DFT results

TaP (tantalum phosphide) (I4_1md, tetragonal), brittle cleavage parallel to the (100) crystallographic plane, NbAs-type structure, a cut that shares one atomic plane's atoms between the two sides, with P outermost on one side and Ta and P on the other; DFT (r2SCAN); bonds cut per unit area of the cleavage plane: 26.4 per nm²; longitudinal stiffness coefficient C_nnnn along the plane normal n: 378 GPa
RhSi (rhodium silicide) (P2_13, cubic), brittle cleavage parallel to the (100) crystallographic plane, B20 structure, cut between atomic planes 1.43 Å apart, with Rh and Si outermost on both sides; DFT (r2SCAN); bonds cut per unit area of the cleavage plane: 63.9 per nm²; longitudinal stiffness coefficient C_nnnn along the plane normal n: 359 GPa